Computed values

Formula & Space group & Theory & Lowest optical phonon at the zone centre (negative if imaginary) [cm⁻¹] \\
\hline
tetragonal Al$_2$CaTe$_4$ & I422, #97 & PET-OMAD-S (machine-learned potential) & 46.93 \\
cubic SnNiTbLi & F-43m, #216 & PET-OMat-S (machine-learned potential) & 139.3 \\
TiTaCo5Pt & Pmm2 & HSE06 & 124.4 \\
trigonal Nb$_2$LiNaS$_4$ & P-3m1, #164 & PET-OMAD-S (machine-learned potential) & 54.86 \\